First-principles data

RPBE//r²SCAN+rVV10 predicts that the reaction O-H* + O-ZnMe* → (O)2Zn* + CH4 (later ligand exchange; following O-H* + ZnMe2 → O-ZnMe* + CH4; the grafted Zn is bonded to one O of the surface) on amorphous SiO2 with 4.1 OH per nm² (1.45 nm² cell) (remark: r2SCAN+rVV10 missed its lab check on barriers; may be largely strain; one patch of a glass that a learned potential made) has a ΔE‡ of 1.39 eV and a reverse activation barrier measured from the adsorbed final state of 1.38 eV. r2SCAN predicts that the 11 non-hydroxyl O atoms (those within 4 Å of the defect) at interstitial H (charge +1; as a hydroxyl; nearest metals Zn at 2.3 Å, Zn at 2.4 Å, In at 2.6 Å, Zn at 2.7 Å and Ga at 2.9 Å) in InGaZnO4 (amorphous, low density, 4.75 g/cm³) (remark: not checked against measurements; a learned potential made the glass; without the cell's charged background, about 0.2 eV higher per unit of positive charge) has an average initial-state O 1s core-level binding energy shift relative to the same atoms in the defect-free structure of 0.22 eV.